r2SCAN+U predicts that FeScRuO5 (C2/m, monoclinic) has a ρ_calc of 5.22 g/cm3 and a ΔE vs. competing phases of 72 meV/atom. r2SCAN+rVV10 gives Fe2PdSe3 (Cmme, orthorhombic) a ρ_calc of 6.08 g/cm3, a ΔE vs. competing phases of 56 meV/atom, a crystal binding energy relative to isolated atoms of 4.05 eV per atom and an electronic DOS g(E_F) of 0.75 per eV per atom. r2SCAN+rVV10 predicts that LuAg3Sb2 (P4/nmm, tetragonal) (spin polarization neglected) has a ρ_calc of 9.67 g/cm3, a crystal binding energy relative to isolated atoms of 3.66 eV per atom and an electronic DOS g(E_F) of 0.198 per eV per atom. r2SCAN+U+rVV10 gives Ta2MoO7 (Pnna) a ρ_calc of 8.03 g/cm3 and a ΔE vs. competing phases of 37 meV/atom. r2SCAN+rVV10 predicts that Y2Ti3Mo5O24 (P1) has a ρ_calc of 4.46 g/cm3 and a crystal binding energy relative to isolated atoms of 6.27 eV per atom. DFT (r2SCAN) gives La3Ag3Al2 (Pm, monoclinic) a ρ_calc of 6.52 g/cm3, a ΔE vs. competing phases of 13 meV/atom, a crystal binding energy relative to isolated atoms of 3.83 eV per atom and an electronic DOS g(E_F) of 0.55 per eV per atom. DFT (r2SCAN) gives PdHf2O5 (P21/c) a ρ_calc of 9.72 g/cm3, a ΔE vs. competing phases of 127 meV/atom and a crystal binding energy relative to isolated atoms of 6.75 eV per atom. DFT (r2SCAN) gives Nd2AlMoO6 (P21/c, monoclinic) a ρ_calc of 7.09 g/cm3 and a ΔE vs. competing phases of 80 meV/atom. r2SCAN+rVV10 gives Na6Cd2O2(O2)3 (P3m1, trigonal) a ρ_calc of 3.88 g/cm3, a ΔE vs. competing phases of 72 meV/atom and a crystal binding energy relative to isolated atoms of 3.20 eV per atom. r2SCAN+U gives NiSc2O5 (P-1, triclinic) a ρ_calc of 4.19 g/cm3, a ΔE vs. competing phases of 134 meV/atom and an electronic DOS g(E_F) of 0.13 per eV per atom. DFT (r2SCAN) predicts that Hf3B (Pnma, orthorhombic) has a ρ_calc of 12.67 g/cm3, a ΔE vs. competing phases of 97 meV/atom, a crystal binding energy relative to isolated atoms of 6.62 eV per atom and an electronic DOS g(E_F) of 0.76 per eV per atom. r2SCAN+U gives Sr3Cr2O7 (I4/mmm, tetragonal) a ρ_calc of 5.41 g/cm3 and a ΔE vs. competing phases of 6 meV/atom. DFT (r2SCAN) gives La2Y2MnFe3O12 (P21/c, monoclinic) a ρ_calc of 6.16 g/cm3, a ΔE vs. competing phases of 26 meV/atom and a crystal binding energy relative to isolated atoms of 6.20 eV per atom. DFT (r2SCAN) predicts that Sr2Zn2SiN4 (P-1, triclinic) has a ρ_calc of 4.76 g/cm3, a ΔE vs. competing phases of 143 meV/atom and a crystal binding energy relative to isolated atoms of 4.09 eV per atom. DFT (r2SCAN) predicts that CaIrTe3 (Cmcm) (no spin) has a ρ_calc of 7.86 g/cm3, a crystal binding energy relative to isolated atoms of 3.96 eV per atom and an electronic DOS g(E_F) of 0.403 per eV per atom. r2SCAN+U predicts that ZrV2O5 (C2/c, monoclinic) has a ρ_calc of 5.10 g/cm3 and a ΔE vs. competing phases of 61 meV/atom. DFT (r2SCAN) predicts that CrRu2Rh2 (Cmcm) has a ρ_calc of 11.33 g/cm3, a ΔE vs. competing phases of 35 meV/atom, a crystal binding energy relative to isolated atoms of 5.45 eV per atom and an electronic DOS g(E_F) of 0.64 per eV per atom. r2SCAN+rVV10 predicts that permanganate of potash (Pnma, orthorhombic) has a ρ_calc of 2.92 g/cm3, a ΔE vs. competing phases of 35 meV/atom and a crystal binding energy relative to isolated atoms of 4.22 eV per atom. In experiments on it, the density is 2.7 g/cm³ (orthorhombic, 298 K) and the cohesive energy is 2203.8 kJ/mol (enthalpy of atomisation at 298 K). r2SCAN+rVV10 gives ScAlNb2Te6 (P-1, triclinic) a ρ_calc of 5.94 g/cm3, a ΔE vs. competing phases of 116 meV/atom, a crystal binding energy relative to isolated atoms of 4.32 eV per atom and an electronic DOS g(E_F) of 0.09 per eV per atom. DFT (r2SCAN) predicts that Sc(IO3)(SeO4) (P3, trigonal) has a ρ_calc of 3.68 g/cm3, a ΔE vs. competing phases of 21 meV/atom and a crystal binding energy relative to isolated atoms of 4.12 eV per atom. DFT (r2SCAN) predicts that ScNi (Pm-3m) has a ρ_calc of 5.53 g/cm3, a ΔE vs. competing phases of -48 meV/atom, a crystal binding energy relative to isolated atoms of 4.81 eV per atom and an electronic DOS g(E_F) of 0.65 per eV per atom. DFT (r2SCAN) predicts that CaTi2CN2 (P-3m1, trigonal) has a ρ_calc of 4.41 g/cm3, a ΔE vs. competing phases of 61 meV/atom, a crystal binding energy relative to isolated atoms of 6.15 eV per atom and an electronic DOS g(E_F) of 0.10 per eV per atom. DFT (r2SCAN) gives BaYO(BO3) (Ama2, orthorhombic) a ρ_calc of 4.91 g/cm3, a ΔE vs. competing phases of 18 meV/atom and a crystal binding energy relative to isolated atoms of 6.70 eV per atom. DFT (r2SCAN) predicts that Cu3InO6 (C2/m, monoclinic) has a ρ_calc of 5.86 g/cm3, a ΔE vs. competing phases of 28 meV/atom, a crystal binding energy relative to isolated atoms of 4.02 eV per atom and an electronic DOS g(E_F) of 0.22 per eV per atom. r2SCAN+U predicts that SnMo2O8 (C2/m, monoclinic) (spin polarization neglected) has a ρ_calc of 4.18 g/cm3. DFT (r2SCAN) predicts that MnFeHfN3 (Pc) has a ρ_calc of 7.77 g/cm3, a ΔE vs. competing phases of 27 meV/atom and a crystal binding energy relative to isolated atoms of 5.70 eV per atom. DFT (r2SCAN) gives TiSi2O5 (P-1, triclinic) a ρ_calc of 3.06 g/cm3, a ΔE vs. competing phases of 69 meV/atom and a crystal binding energy relative to isolated atoms of 6.44 eV per atom. r2SCAN+U+rVV10 gives BiNi2AlO6 (Imma, orthorhombic) a ρ_calc of 6.47 g/cm3 and a ΔE vs. competing phases of 104 meV/atom. r2SCAN+U gives Ca4TiO5 (I-4, tetragonal) a ρ_calc of 3.66 g/cm3 and a ΔE vs. competing phases of 62 meV/atom. DFT (r2SCAN) predicts that Cu2HfO5 (P21, monoclinic) has a ρ_calc of 7.49 g/cm3, a ΔE vs. competing phases of 139 meV/atom and a crystal binding energy relative to isolated atoms of 5.22 eV per atom. r2SCAN+rVV10 predicts that Nb2MoO7 (P21/c) has a ρ_calc of 5.63 g/cm3, a ΔE vs. competing phases of 4 meV/atom, a crystal binding energy relative to isolated atoms of 6.64 eV per atom and an electronic DOS g(E_F) of 0.07 per eV per atom. r2SCAN+U predicts that BaLaCoRuO6 (R3, rhombohedral) has a ρ_calc of 6.94 g/cm3 and a ΔE vs. competing phases of 24 meV/atom.